First-principles data

| formula | symmetry | case | functional | remark | surface energy [J/m²] |
|---|---|---|---|---|---|
| δ′-NbN | P6₃/mmc | (101̄0) face, 10.2 Å thick | rVV10 | doubtful: it includes the strain energy of another functional's geometry | 2.4 |
| Ge2N2O | Cmc21 | (010) surface, 8.8 Å film | PET-OMAD-S (machine-learned potential) | - | 1.6 |
| tetragonal Hf-Zr-Cu compound HfZrCu | I4mm | (100) face, 4.7 Å thick | r²SCAN+SOC | doubtful: it includes the strain energy of another functional's geometry | 2.1 |
| zinc-blende AlSb | - | (110) face, 19.5 Å thick | DFT (LDA) | - | 0.7 |
| In3AsSb2 | P-3m1 | (10-10) surface, 7.1 Å film | MACE-MPA-0 (machine-learned potential) | - | 0.3 |
| rhombohedral K₂HCl | R3̄m | (112̄0) face, 8.6 Å thick | PET-OMAD-S (machine-learned potential) | - | 0.3 |
| monoclinic scandium vanadium boride ScVB₂ | P2₁/m | (010) face, 9.2 Å thick | r²SCAN+rVV10 | doubtful: it includes the strain energy of another functional's geometry | 2.9 |
| monoclinic ordered PbS₀.₈Te₀.₂ | C2/m | (100) face, 12.4 Å thick | PW91 | doubtful: it includes the strain energy of another functional's geometry | 0.3 |
| hcp Lu | - | (0001) face, 16.4 Å thick | PET-OMAD-S (machine-learned potential) | - | 1.2 |
| Si3C2Ge | I-4m2 | (100) surface, 8.1 Å film | DFT-PBEsol | - | 1.3 |
| trigonal ordered Cd₀.₅Hg₀.₅S | P3m1 | (112̄0) face, 8.4 Å thick | RPBE | doubtful: it includes the strain energy of another functional's geometry | 0.1 |
| Ta3Ge4Si2 | C2 | (001) surface, 20.0 Å film | MS2 | doubtful: it includes the strain energy of another functional's geometry | 2.3 |